Simulation summary

HISS predicts that the (100) surface of Y3Ge2 (space group P4/mbm) (7.5 Å film) has a work function Φ of 3.02 eV.

HSE06 predicts that P substituting for S in a sheet of CoTeS (1 in 12) (remark: doubtful) has an energy of substitution of 0.73 eV.

r2SCAN-L predicts that orthorhombic Ni₅Al₃ (1 0 0) (space group Pbam) (7.4 Å thick layer) has an electronic DOS in a window of about ±0.2 eV centered on the Fermi energy of 0.589 states/eV per atom.

PBEsol predicts that orthorhombic Pd₂Cu₇AlSn₂ (space group Imm2) has a mass per unit volume of 9.327 g/cc, an average nearest-neighbor distance of 2.575 Å, a length of lattice vector a of 3.823 Å, a lattice parameter b of 11.31 Å, a unit cell dimension c of 7.590 Å and an average distance between Sn and its 12 nearest neighbours of 2.726 Å.

r²SCAN predicts that hexagonal La₃PdGa₃Ge₂ (space group P-62m) has an electronic DOS in a window of about ±0.2 eV centered on the Fermi energy of 0.408 states/eV per atom.

HSE06 predicts that rhombohedral Ga₅Al₃N₈ (space group R3m) has a calculated largest E_g near the Fermi energy of 3.474 eV and a calculated HOMO-LUMO gap of 3.474 eV.

PET-OMat-S (machine-learned potential) predicts that CrAu8Ag2 (space group P-1) (remark: not the ground state) has an enthalpy of formation of -0.02 eV per atom.

PBEsol predicts that rhombohedral Ga₃Al₅As₆Sb₂ (space group R3m) has an enthalpy of formation of -0.29 eV per atom.